DFT results

When Bi(0001) on ZrO2(−111) (baddeleyite structure) is calculated with r2SCAN+rVV10, the interlayer distance at the interface is 2.29 Å. We ran r2SCAN+rVV10 with HSE06 band edges on P2/c ZnWO4(110) deposited on P3_121 AlAsO4(01-12), lattice match 3 and found that its valence-band edge of ZnWO4 above that of AlAsO4 is 0.530 eV and its conduction-band edge of ZnWO4 above that of AlAsO4 is -1.35 eV. When CaEuAgSi3 (space group Fmmm) is calculated with r²SCAN, the work of adhesion W_ad on Al(001) (r2SCAN) is 1.20 J/m2 and the r2SCAN wetting ratio with Al(001) is 0.561. We ran r2SCAN+rVV10 on the Pd(111)–NaTaO3(010) interface and found that its interlayer distance at the interface is 2.22 Å. We ran r2SCAN+rVV10 on P2_13 CoSi(111) grown on P4_2/mnm Ti2N(210) and found that its work of separation is 4.29 J/m2, its shortest interatomic distance across the interface is 1.93 Å and its contact potential difference V_CPD is 0.847 eV. When a Ga0.5Al0.5N/AlN heterostructure grown on AlN(10−10) is calculated with HSE06 + SOC, the conduction-band edge of AlN above that of Ga0.5Al0.5N is 0.709 eV, the calculated band gap E_g of Ga0.5Al0.5N is 4.47 eV and the calculated band gap E_g of AlN is 5.64 eV. We ran r2SCAN+rVV10 on R3m InSe(0001) grown on F-43m BeS(111)B and found that its work of separation is 0.353 J/m2, its shortest interatomic distance across the interface is 2.38 Å and its interface dipole potential is -1.17 eV. We ran HSE06 with r2SCAN's spin-orbit shift on 1L-WSi2N4/1L-HfS2 and found that its calculated band gap E_g of HfS2 is 2.01 eV and its calculated band gap E_g of WSi2N4 is 2.73 eV. When P63/mmc ScAl3C3(10-10) on P63/mmc MoSe2(0001), fit 2 is calculated with r2SCAN+rVV10, the work of separation is 0.422 J/m2, the shortest interatomic distance across the interface is 2.63 Å and the interface dipole potential is -0.123 eV. We ran r2SCAN+rVV10 with HSE06 band edges on P4/mmm TiAl(001) deposited on Fdd2 Ba3P4(100), lattice match 3 (remark: this method failed a lab check: a barrier's change between two metals on one substrate) and found that its E_c − E_F at the interface is 0.585 eV and its E_F − E_v at the interface is 0.486 eV. We ran r2SCAN with HSE06 band edges on ZrSi on Si(001), with segregated Te (remark: this method failed a lab check: a barrier's change on adding atoms) and found that its E_c − E_F at the interface is 0.367 eV and its E_F − E_v at the interface is 0.752 eV. When Pa-3 PtP2(110) on P63/mmc WSe2(0001), fit 2 is calculated with r2SCAN+rVV10, the work of separation is 0.342 J/m2, the shortest interatomic distance across the interface is 2.84 Å and the interface dipole potential is 0.422 eV.